First-principles data

rhombohedral LiGeP (R3m) by r²SCAN -> hole mass (harmonic mean over directions) 0.458 m_e
rhombohedral ordered MoSe1.5Te0.5 (R3m) by LDA -> hole mass (harmonic mean over directions) 1.170 m_e
CdF2 (Pnma), +1% biaxial strain in the (010) plane by GGA-PBEsol (remark: doubtful) -> hole mass (harmonic mean over directions) 5.434 m_e
orthorhombic ordered La2S0.5Se2.5 (Immm) by EV93 (remark: doubtful) -> hole mass (harmonic mean over directions) 0.858 m_e
orthorhombic ScAuSnS3 (Cmcm), with the lattice vectors of YAuSnS3 by GGA-PBEsol -> hole mass (harmonic mean over directions) 0.308 m_e
monoclinic YSc6InN8 (C2/m) by r2SCAN+rVV10 -> hole mass (harmonic mean over directions) 0.402 m_e
monoclinic Ba3Sr2CaO6 (C2) by GGA-PBEsol -> hole mass (harmonic mean over directions) 2.155 m_e
monoclinic C8H20AuF6N4P (C2/m), at 1 GPa by HSE06+D3 (remark: doubtful) -> hole mass (harmonic mean over directions) 3.393 m_e
pyrite-type SiN2, (001) plane strained biaxially by +2.4%, remaining dimensions unchanged by optB86b-vdW (remark: doubtful) -> hole mass (harmonic mean over directions) 0.728 m_e
trigonal La2CAt2 (P-3m1) by r2SCAN+D3(BJ) -> hole mass (harmonic mean over directions) 1.571 m_e
tetragonal B2PAs (I-42d), +1.6% axial strain along [001] at fixed cross-section by r²SCAN -> hole mass (harmonic mean over directions) 0.250 m_e, energy relative to the unstrained cell 3.147 meV/atom, uniaxial stress, positive in tension 5.113 GPa
tetragonal Zn2SnSe4 (I-42m) by MS1 -> hole mass (harmonic mean over directions) 0.416 m_e
rhombohedral Cs2Rb2HgSb2 (R-3m), ε_biax = -1% in the (0001) plane by GGA-PBEsol -> hole mass (harmonic mean over directions) 1.072 m_e, energy relative to the unstrained cell 0.766 meV/atom, mean in-plane stress, positive in tension -0.233 GPa
cubic calcium indium oxide (Fd-3m) by LDA (remark: doubtful) -> hole mass (harmonic mean over directions) 1.703 m_e
rhombohedral C6H12N3OP (R3m), at 8 GPa by r2SCAN+D3(BJ) -> hole mass (harmonic mean over directions) 1.876 m_e
rhombohedral BaIn2O4 (R-3m) by TASK (remark: doubtful) -> hole mass (harmonic mean over directions) 2.967 m_e